HSE06 run on corundum (Al2O3), Os-for-Al substitution, charge +2, spin 3/2, about C3 symmetry, nucleus: Al with 6 O at 1.80 to 2.07 Å, 2.9 Å from the atom with the most spin, mean of 3 alike (remark: the isotropic part lacks core polarization) finished: ²⁷Al principal hyperfine constant Aii (smallest in magnitude) = 4.78 MHz, ²⁷Al principal hyperfine constant Aii (middle in magnitude) = 4.94 MHz, largest-magnitude principal value of the ²⁷Al hyperfine tensor = 7.69 MHz
HSE06 run on wurtzite AlN (P63mc), B on Al's site next to a vacancy of Al, charge -1, spin 1, about C1 symmetry, nucleus: Al with 4 N at 1.87 to 1.95 Å, 1.95 Å from the atom with the most spin (remark: the isotropic part lacks core polarization) finished: ²⁷Al principal hyperfine constant Aii (smallest in magnitude) = -11.8 MHz, ²⁷Al principal hyperfine constant Aii (middle in magnitude) = -13.0 MHz, largest-magnitude principal value of the ²⁷Al hyperfine tensor = -13.0 MHz